Formula; Symmetry; Case; Theory; Strain-induced change in total energy [meV per atom]; avg. in-plane stress (+ = tension) [GPa]
Hf3TiCN3; P4mm; +2% biaxial strain in the (110) plane; MACE-MPA-0 (machine-learned potential); 15.53; 10.39
Ge3Si3N8; Pm; +1.6% biaxial strain in the (001) plane; GGA-PBE; 6.823; 5.925